Simulation summary

| Formula | Space group | Method | ΔHf [eV per atom] |
|---|---|---|---|
| KBiPo2 | #166 | r2SCAN+rVV10 | -0.56 |
| CaSe2O6 | #14 | r2SCAN meta-GGA | -1.39 |
| C17H8Br2O3 | #15 | r2SCAN+rVV10 | -0.08 |
| La3Ga2Al3 | #63 | r2SCAN meta-GGA | -0.59 |
| Ho5Ga3 | #130 | r2SCAN meta-GGA | -0.60 |
| Ni2PdZn8 | #12 | r2SCAN meta-GGA | -0.24 |
| Sr2Cu4BiAs3 | #115 | r2SCAN meta-GGA | -0.52 |
| HfTa3Mn4 | #123 | r2SCAN meta-GGA | -0.09 |